Simulation summary

Formula & Space group & Functional & Formation energy [eV/atom] \\
\hline
Pd2YMg & P4/mmm & DFT (r2SCAN) & -0.80 \\